Task: estimate the HSE06 hybrid DFT result for cubic nickelous oxide.
Answer: lowering of the HSE06 energy gap when all spins are set parallel 1.42 eV and Eg (HSE06, FM) 3.05 eV